Within a learned potential (on structures that it relaxed and DFT didn't), BF4Li (Cmcm) (ion: Li, by: vacancy, directions: 1) is found to have a migration barrier for Li by vacancies, by a learned potential of 0.14 eV.
Within r2SCAN+rVV10, kesterite Na2S4SnZn is found to have a magnetic moment of 0.00 μB per atom.
F2O2Sn3 (P-42_1c) was studied in r²SCAN, where its formation energy equals -1.79 eV per atom.
Lu7Pd4Y2Zn2 (I4/mmm) was studied in a learned potential, on a structure that the potential relaxed and DFT didn't, where its volume by a learned potential, on a structure that it relaxed and DFT didn't equals 22.30 Å³ per atom, its formation energy by a learned potential, on a structure that it relaxed and DFT didn't equals -0.606 eV per atom and its energy above rivals by a learned potential, on a structure that it relaxed and DFT didn't equals 24 meV per atom.
Within a learned potential, harmonic, on a structure that the potential relaxed and DFT didn't, MoSnTa (Pnma) (element: Sn) is found to have a lowest optical phonon at Γ (negative if imaginary) by a learned potential of 54 cm⁻¹, a highest phonon at Γ without the LO shift by a learned potential of 217 cm⁻¹, a lowest phonon among the waves that double the cell (negative if imaginary) by a learned potential of 37 cm⁻¹, a most imaginary phonon (negative, or 0 if there is none) by a learned potential of 0 cm⁻¹, a top of the phonon spectrum by a learned potential of 220 cm⁻¹ and a mean phonon frequency by a learned potential of 143 cm⁻¹.
F6LuNa3 (P-1) was studied in r²SCAN, where its formation energy equals -3.53 eV per atom.
Within r²SCAN, BiLi5O5 (C2/m) is found to have a density of 4.65 g/cm³, an energy above competing phases of 0 meV/atom and a cohesive energy of 3.99 eV/atom.
Within HSE06, Mg2P2Pb (P-3m1) is found to have a calculated band gap of 0.91 eV.